DFT results

MnPtNi2 (Pmm2) (-1% biaxial strain in the (001) plane) was studied in SevenNet-0 (machine-learned potential), where its energy relative to the unstrained cell equals 1.477 meV/atom and its mean in-plane stress, positive in tension equals -1.969 GPa.